DFT results

formula & space group & system & functional & remark & result \\
\hline
cubic GaP & No. 216 & CTB on (111), a rotation twin, under 2% tensile biaxial strain in the plane & r²SCAN & not checked against measurements & planar fault energy 29.7 mJ/m² \\
BAs & F-43m & antiphase boundary on (110), after sliding sideways from the ideal structure, under 2% tensile biaxial strain in the plane & PBEsol on r2SCAN geometries & not checked against measurements & planar fault energy 248 mJ/m² \\
hexagonal InN & No. 186 & growth-type intrinsic stacking fault (I1) on (0001) & LDA on r2SCAN geometries & not checked against measurements & planar fault energy 34.3 mJ/m² \\
basal I2 SF, (0001) plane, in a random A3-type Ru$_{0.833}$Pt$_{0.167}$ alloy & - & without segregation & r²SCAN & this method missed its lab check & excess energy of the fault per unit area 337 mJ/m² \\
intrinsic stacking fault (ISF) on (111) in random fcc Cu$_{0.75}$Au$_{0.25}$ & - & without segregation & RPBE on r2SCAN geometries & the same calculation in r2SCAN missed its lab check & excess energy of the fault per unit area 36.9 mJ/m² \\
the intrinsic stacking fault on (111) in a random zinc-blende Cd0.5Hg0.5Te alloy & - & without segregation & PBEsol on r2SCAN geometries & the same calculation in r2SCAN missed its lab check & excess energy of the fault per unit area 19.5 mJ/m² \\
GaSb & F-43m & shifted antiphase boundary on (110), after sliding sideways from the ideal structure & HSE06 on r2SCAN geometries & not checked against measurements & planar fault energy 544 mJ/m² \\
cubic AlAs & No. 216 & antiphase domain boundary on (110), after sliding sideways from the ideal structure & LDA on r2SCAN geometries & not checked against measurements & planar fault energy 886 mJ/m² \\
Si & P63/mmc & I3 (T2) stacking fault on (0001) & PBEsol on r2SCAN geometries & not checked against measurements & planar fault energy -70.9 mJ/m² \\
cubic Ru & No. 225 & CTB on (111), under 2% compressive biaxial strain in the plane & RPBE on r2SCAN geometries & not checked against measurements & planar fault energy -156 mJ/m² \\
cubic BN & No. 216 & antiphase domain boundary on (110), after sliding sideways from the ideal structure, under 3% tensile strain along the plane's normal, counting the work against that constant stress & LDA on r2SCAN geometries & not checked against measurements & planar fault energy 5811 mJ/m² \\
cubic InAs & No. 216 & CTB on (111), a rotation twin, with 2×10²⁰ free electrons per cm³ & LDA on r2SCAN geometries & not checked against measurements & planar fault energy 18.6 mJ/m² \\
Pt & Fm-3m & coherent twin boundary on (111) & RPBE on r2SCAN geometries & not checked against measurements & planar fault energy 136 mJ/m² \\
cubic V & No. 229 & CTB on (112), after sliding sideways from the ideal structure, under 2% compressive biaxial strain in the plane & LDA on r2SCAN geometries & not checked against measurements & planar fault energy 288 mJ/m² \\
cubic ZnSe & No. 216 & hexagonal stacking inclusion, four layers thick, on (111), both faces together & LDA on r2SCAN geometries & not checked against measurements & planar fault energy 46.7 mJ/m² \\
hexagonal Be & No. 194 & CTB on (10-12) & LDA on r2SCAN geometries & not checked against measurements & planar fault energy 743 mJ/m² \\